Q: What does r²SCAN+rVV10 give for C5H5BBrF4N in C2/c?
A: The density ρ is 2.08 g/cc.

Q: What does r²SCAN give for GaTa5Ge2 in No. 140?
A: The unscreened plasma frequency is 2.46 eV, the Fermi velocity vF (rms) is 4.87 ×10⁵ m/s, the figure of merit ρ0λ is 41.1 ×10⁻¹⁶ Ω m², the plasma frequency along the direction where it is lowest is 2.41 eV, the largest principal plasma frequency is 2.55 eV and the ρλ product along the best axis is 39.7 ×10⁻¹⁶ Ω m².